First-principles data

crystal & system & theory & remark & ¹⁷O quadrupolar coupling constant C_Q [MHz] & asymmetry η$_Q$ of the quadrupole coupling tensor \\
\hline
amorphous InGaZnO4 of low density (4.75 g/cm³) & O atom (bonded to 2 In and 1 Ga; 2.84 Å from the defect) at interstitial H (charge -1; as H on metal; nearest metals In at 1.9 Å, In at 2.1 Å, In at 2.8 Å, In at 2.8 Å and Zn at 2.9 Å) & DFT-r2SCAN & such values missed their lab check; a learned potential made the glass; the structure isn't a minimum in HSE06; usually not the lowest form at this charge & 4.17 & 0.61 \\